Simulation summary

At the RPBE-D3//r2SCAN+rVV10 level, CN adsorbed on hydroxylated α-Al2O3(0001), with 15.3 bridging OH per nm² (coverage 0.73 per nm², intact) (remark: not checked against measurements) shows an adsorption energy (negative if bound) of -1.10 eV.
At the r2SCAN+rVV10 level, BCl3 adsorbed on bare θ-TaN(0001), ending in Ta (coverage 1.12 per nm², intact) (remark: this method missed its lab check; the surface is metastable, as it has a lower form; at best metastable, as a reacted form is lower in r2SCAN+rVV10) shows an adsorption energy (negative if bound) of -2.84 eV.
According to optB88-vdW//rev-vdW-DF2, CF₃CHO adsorbed on the Ru(0001) surface (remark: the same calculation in rev-vdW-DF2 missed its lab check) has an adsorption energy (negative if bound) of -1.62 eV and a formation energy (against H2O(g), CH4(g), HF(g) and H2(g)) of 3.06 eV.
According to RPBE-D3//r2SCAN+rVV10, tricarbonyl(1,3-cyclohexadiene)ruthenium adsorbed on bare α-MoO3(010) (coverage 0.77 per nm², intact) (remark: not checked against measurements; the gap nearly closes, so it's sensitive to the cell and method) has an adsorption energy (negative if bound) of -0.48 eV.
According to rev-vdW-DF2//r2SCAN+rVV10, Si(OEt)4 adsorbed on amorphous SiO2 with 4.1 Si-CH3 per nm² (molecular adsorption, coverage 0.69 nm⁻²) (remark: not checked against measurements; one small patch, and a learned potential made the glass) has an adsorption energy (negative if bound) of -0.71 eV.
At the rev-vdW-DF2//r2SCAN+rVV10 level, SF₆ on an unpassivated Si(100) wafer surface, p(2×2) with buckled dimers (molecular adsorption, coverage 0.85 nm⁻²) (remark: the same calculation in r2SCAN+rVV10 missed its lab check; at best metastable, as a reacted form is lower in r2SCAN+rVV10) shows an adsorption energy (negative if bound) of -0.23 eV.
According to rev-vdW-DF2//r2SCAN+rVV10, aniline adsorbed on bare rutile TiO2(110) (coverage 0.87 per nm², intact) (remark: depends on the slab's thickness) has an adsorption energy (negative if bound) of -1.55 eV.
At the rev-vdW-DF2//r2SCAN+rVV10 level, NH₂/β-Si₃N₄(0001) with 6.0 F nm⁻² and 6.0 NH nm⁻² (molecular adsorption, coverage 0.67 nm⁻²) (remark: not checked against measurements) shows an adsorption energy (negative if bound) of -0.34 eV.
According to optB88-vdW//rev-vdW-DF2, SiBr₂Cl₂ adsorbed on tetragonal MoSi₂(110) with mixed Mo/Si termination (remark: the same calculation in rev-vdW-DF2 missed its lab check) has an adsorption energy (negative if bound) of -2.31 eV and a formation energy (against HCl(g), SiH4(g), HBr(g) and H2(g)) of -5.47 eV.
At the r2SCAN+rVV10 level, adsorbed acacH (enol) on the bare InP(110) surface (molecular adsorption, coverage 0.68 nm⁻²) (remark: this method missed its lab check) shows an adsorption energy (negative if bound) of -1.13 eV.
At the ωB97M-V//r2SCAN+rVV10 level, EtSH adsorbed on aminated monoclinic HfO2(001), with 3.8 bridging NH2 and 3.8 bridging OH per nm² (molecular adsorption, coverage 0.95 nm⁻²) (remark: not checked against measurements; the surface is metastable, as it has a lower form) shows an adsorption energy (negative if bound) of -0.75 eV.
At the rev-vdW-DF2 level, Mo(PF₃)₆ on the (110) surface of molybdenum precovered with 6.8 oxygen atoms per nm² (1.75 nm² of surface per periodic cell) (remark: this method missed its lab check on clean surfaces) shows an adsorption energy (negative if bound) of -0.59 eV and a change in adsorption energy from the clean surface (positive if weaker) of -0.15 eV.
According to rev-vdW-DF2//r2SCAN+rVV10, TiF₄ precursor or reactant on an unpassivated monoclinic ZrO₂(-111) surface (molecular adsorption, coverage 0.75 nm⁻²) (remark: not checked against measurements) has an adsorption energy (negative if bound) of -2.35 eV.
According to HSE06-D3//r2SCAN+rVV10, SiMe3(NHSiMe3) adsorbed on Ge(100)-(2×1), with one H on each dimer atom (molecular adsorption, coverage 0.78 nm⁻²) (remark: not checked against measurements) has an adsorption energy (negative if bound) of -0.70 eV.
According to RPBE-D3//r2SCAN+rVV10, SiH₂Cl₂ adsorbed on a bare MgO(100) slab (molecular adsorption, coverage 0.71 nm⁻²) (remark: not checked against measurements; a bond of the surface opens) has an adsorption energy (negative if bound) of -1.42 eV.
At the optB88-vdW//rev-vdW-DF2 level, CH₂CHCHCH₂ adsorbate on the aluminum-terminated (001) face of θ-CuAl₂ (remark: the same calculation in rev-vdW-DF2 missed its lab check) shows an adsorption energy (negative if bound) of -1.90 eV and a formation energy (against CH4(g) and H2(g)) of 2.80 eV.
At the r2SCAN+rVV10 level, CO adsorbed on a bare RuAl(110) slab (molecular adsorption, coverage 1.00 nm⁻²) (remark: this method missed its lab check) shows an adsorption energy (negative if bound) of -2.41 eV.
According to vdW-DF2, SiMe3(OMe) adsorbed on W(110), with half a layer of O in threefold hollows (2×1) (coverage 0.88 per nm², intact) (remark: not checked against measurements; at best metastable, as a reacted form is lower in r2SCAN+rVV10) has an adsorption energy (negative if bound) of -0.59 eV.
According to r2SCAN+rVV10, N₂ on substrate-free monolayer h-BN (molecular adsorption, coverage 0.74 nm⁻²) (remark: not checked against measurements) has an adsorption energy (negative if bound) of -0.11 eV.
At the vdW-DF2 level, Hf(OiPr)4 adsorbed on bare Co(0001) (coverage 0.68 per nm², intact) (remark: the same calculation in r2SCAN+rVV10 missed its lab check; counts from the monomer, though the vapour can be largely dimers) shows an adsorption energy (negative if bound) of -1.19 eV.
According to vdW-DF2, BCl2 adsorbed on bare Cu(111) (coverage 1.14 per nm², intact) (remark: the same calculation in r2SCAN+rVV10 missed its lab check) has an adsorption energy (negative if bound) of -1.80 eV.
According to rev-vdW-DF2, Si₃H₈ adsorbed on I-precovered (6.5 nm⁻²) Si-terminated TaSi₂(10-12) (1.53 nm² of surface per periodic cell) (remark: this method missed its lab check on clean surfaces; the surface itself rearranges; an adsorbed state may be short-lived; it may split as it lands; the search may have missed a lower arrangement of the layer) has an adsorption energy (negative if bound) of -0.47 eV.
At the r2SCAN+rVV10 level, CF2 adsorbed on fluorinated wurtzite ZnO(10-10), with 11.9 F per nm² (coverage 0.75 per nm², intact) (remark: not checked against measurements; the surface is metastable, as it has a lower form; at best metastable, as a reacted form is lower in r2SCAN+rVV10; a bond of the surface opens) shows an adsorption energy (negative if bound) of -2.00 eV.
According to rev-vdW-DF2//r2SCAN+rVV10, trisilylamine adsorbed on bare amorphous InGaZnO4 (molecular adsorption, coverage 0.86 nm⁻²) (remark: not checked against measurements; one small patch, and a learned potential made the glass; at best metastable, as a reacted form is lower in r2SCAN+rVV10) has an adsorption energy (negative if bound) of -1.50 eV.